First-principles data

1. HfO2(-111) (monoclinic, hydroxylated, terminal OH 2.3/nm², bridging OH 2.3/nm²), tricarbonyl(trimethylenemethane)ruthenium adsorbed, simulation cell cross-section 1.31 nm²: transition-state theory on optB88-vdW//r2SCAN+rVV10 (remark: not checked against measurements) activation energy for molecular desorption from the Arrhenius equation at 250 °C 0.79 eV, log10[k_des,mol (s⁻¹)] at 150 °C 8.4, log10[k_des,mol (s⁻¹)] at 250 °C 10.2, log10[k_des,mol (s⁻¹)] at 350 °C 11.4, log10[k_des,mol (s⁻¹)] at 450 °C 12.2
2. TiN (100), bare, (ethylcyclopentadienyl)(pyrrolyl)ruthenium adsorbed on a full inhibitor layer of butanethiol (bound by BuSH → C4H9S* + ½ H2; 5.6 per nm²), less one molecule per cell,, 1.78 nm² supercell, gas pressure 10 Pa: transition-state theory on r2SCAN+rVV10 (remark: not checked against measurements; the reference layer relaxed to a lower form; with estimated vibrations) lg θeq for molecular adsorption at 250 °C, with no reactions considered -9.5
3. bare Ru(0001), reaction HfCl4 → HfCl3* + Cl* at a full inhibitor layer of (dimethylamino)dimethyl(octyl)silane (bound by SiMe2(nOct)(NMe2) → SiC12H28N* + ½ H2; 1.9 per nm²), less one molecule per cell,, 1.57 nm² cell: r2SCAN+rVV10 (remark: the inhibitors move aside, over an unknown barrier; the reference layer relaxed to a lower form) reacting Hf-Cl distance at the transition state 3.20 Å, reacting Hf-Ru distance at the transition state 2.97 Å, reacting Cl-Ru distance at the transition state 2.80 Å
4. a-SiO2 with a surface OH coverage of 4.1 per nm², reaction Ru(tmm)(CO)3 → Ru(tmm)(CO)2* + CO (Ru(tmm)(CO)3 = tricarbonyl(trimethylenemethane)ruthenium) at a full inhibitor layer of octylphosphonic acid (bound by OctPO3H2 + OH* → PC8H18O3* + H2O; 4.1 per nm²), 1.45 nm² supercell, gas pressure 10 Pa: transition-state theory on HSE06-D3(BJ)//r2SCAN+rVV10 (remark: not checked against measurements; from a constrained structure, not a true saddle; one patch of a glass that a learned potential made; the final products' energy is unknown; the slab has a lower form; with estimated vibrations) log10 of the net turnover frequency in s⁻¹ at 150 °C, neglecting competing reactions -73.5, log10 of the net turnover frequency in s⁻¹ at 250 °C, neglecting competing reactions -59.8, log10 of the net turnover frequency in s⁻¹ at 350 °C, neglecting competing reactions -50.5